| formula | space group | case | method | remark | result |
|---|---|---|---|---|---|
| Ni5Al3 | Cmmm, No. 65 | 0.2 at.% excess Ni, with the a axis shorter than b | r2SCAN + dilute-defect thermodynamics | this method missed its lab check on diffusion in compounds; a lower path may exist | Q2V,eff (∥ c, 300 °C), E_f,2V + Em,2V 3.64 eV; apparent activation energy for diffusion parallel to c by the Al interstitial mechanism at 300 °C, formation and migration energies combined 5.86 eV |
| titanium disilicide | Fddd, No. 70 | 0.2 at.% excess Ti, with a the shortest axis and c the longest | RPBE + dilute-defect thermodynamics | the same calculation in r2SCAN missed its lab check on diffusion in compounds; a lower path may exist | Q2V,eff (∥ c, 300 °C), E_f,2V + Em,2V 6.38 eV |
| Al2Ti | Cmmm, No. 65 | 0.2 at.% excess Al, with the a axis shorter than b | r2SCAN + dilute-defect thermodynamics | this method missed its lab check on diffusion in compounds; a lower path may exist; uses lower magnetic states in which it wasn't relaxed | total effective activation energy along a for diffusion by vacancy pairs (divacancies) at 300 °C, formation plus migration 4.23 eV; apparent activation energy of a-axis diffusion by the Ti interstitial mechanism at 300 °C, including defect formation and migration 6.26 eV |
| vanadium trialuminide | I4/mmm, No. 139 | 0.2 at.% excess Al, D022 structure | RPBE + dilute-defect thermodynamics | the same calculation in r2SCAN missed its lab check on diffusion in compounds; a lower path may exist; uses lower magnetic states in which it wasn't relaxed | Q2V,eff (∥ c, 300 °C), E_f,2V + Em,2V 4.42 eV |
| niobium trialuminide | I4/mmm, No. 139 | 0.2 at.% excess Al, D022 structure | PBEsol + dilute-defect thermodynamics | the same calculation in r2SCAN missed its lab check on diffusion in compounds; a lower path may exist | Q2V,eff (∥ c, 300 °C), E_f,2V + Em,2V 5.73 eV |
| OsSi | Pm-3m | 0.2 at.% excess Si | PBEsol + dilute-defect thermodynamics | the same calculation in r2SCAN missed its lab check on diffusion in compounds; a lower path may exist | effective Ea of diffusion by the divacancy mechanism at 300 °C, sum of formation and migration energies 5.04 eV; apparent activation energy for interstitial-mediated diffusion at 300 °C, Os interstitial, formation plus migration 10.51 eV |
| ruthenium aluminide | Pm-3m, No. 221 | 0.2 at.% excess Ru | RPBE + dilute-defect thermodynamics | the same calculation in r2SCAN missed its lab check on diffusion in compounds; a lower path may exist; uses lower magnetic states in which it wasn't relaxed | effective Ea of diffusion by the divacancy mechanism at 300 °C, sum of formation and migration energies 5.59 eV; apparent activation energy for interstitial-mediated diffusion at 300 °C, Al interstitial, formation plus migration 5.93 eV |
| dinickel silicide | Pnma, No. 62 | 0.2 at.% excess Ni | r2SCAN + dilute-defect thermodynamics | this method missed its lab check on diffusion in compounds; a lower path may exist | effective diffusion activation energy parallel to b at 300 °C, divacancy mechanism, including formation and migration terms 2.53 eV |